DFT results

Crystal & Space group & Case & Theory & Remark & E_f [eV] \\
\hline
LiInSnO₄ & Pmc2₁ & neutral point defect V_In, 28-atom cell, chemical potentials of the pure elements & LDA & doubtful: it includes the strain energy of another functional's geometry & 9.37 \\
Mg₃Zn₅O₈ & P3m1 & neutral point defect Zn_Mg (site 2 of 3), 48-atom cell, chemical potentials of the pure elements & SevenNet-0 (machine-learned potential) & - & 2.38 \\
CaSeO₄ & P6₂22 & neutral point defect Oᵢ, 36-atom cell, chemical potentials of the pure elements & PBEsol & - & 1.88 \\
LaTi3Si4 & Pm & neutral Si vacancy (site 2 of 4), 32-atom cell, from the pure elements & PBEsol & doubtful: it includes the strain energy of another functional's geometry & 0.78 \\
Ruddlesden–Popper Ba₃Zr₂O₇ & - & neutral point defect V_Zr, 24-atom cell, chemical potentials of the pure elements & MACE-MPA-0 (machine-learned potential) & - & 15.63 \\
wurtzite MgTe & - & neutral point defect V_Te, 36-atom supercell, Mg-rich conditions & PBE & - & 1.85 \\
GeSb2STe3 & R3m & neutral Ge-on-Te antisite (next to 6 Sb), 28-atom cell, from the pure elements & LDA & - & 1.17 \\
GaAlSb₂ & Pm & neutral point defect Liᵢ, 24-atom cell, chemical potentials of the pure elements & WC & doubtful: it includes the strain energy of another functional's geometry & -0.03 \\